According to HSE06, an O vacancy next to 2 substitutional N on 2 neighboring O sites, near the interface of amorphous HfO₂ on amorphous SiO₂ (1.2 Å from interface 1 on the amorphous HfO₂ side) (remark: one site in one model; a metastable level; involves a charge at which two N have bonded as N2 or its anion; the defect moves or rebonds away from this site; a nearby site is lower; a lower state of another sort isn't counted; includes a wider rearrangement of the stack; an unsure charge correction; this method missed its lab check) has a transition level above valence band of amorphous HfO2 (+5/+4) of 2.55 eV.